Calculated properties

crystal & symmetry & system & functional & calculated E_g (direct) [eV] \\
\hline
TlInB2O6 & R-3, no. 148 & biaxial ε_∥ = -2%, (11-20) plane & HSE06@PBE & 3.900 \\
LuInS3 & Cmc21, no. 36 & - & DFT-LDA & 1.688 \\
TlGaO2 & Ima2 & - & v2-sregTM & 2.583 \\
CuAlSeS & P-4, no. 81 & - & r²SCAN & 1.937 \\